Simulation summary

Within HSE06 on r2SCAN geometries, a Zn atom (bonded to 4 O; 3.11 Å from the defect) at an O vacancy holding two H (charge +2; as one H on metal and a hydroxyl; the missing O was bonded to 2 In, 1 Ga and 1 Zn; nearest metals Ga at 1.9 Å, Zn at 2.1 Å, In at 2.3 Å, In at 2.5 Å and Zn at 3.3 Å) in amorphous InGaZnO4 (cooled at 3 K/ps) (remark: such values missed their lab check; a learned potential made the glass) is found to have an electric quadrupole interaction constant C_Q(⁶⁷Zn) of 21.4 MHz.